## BaBi2Si (C2/c, monoclinic)
DFT-r2SCAN results
V/N: 33.5 Å³ per atom

## Dy2MgS4 (Cmc21)
DFT-PBEsol results
B_0: 76 GPa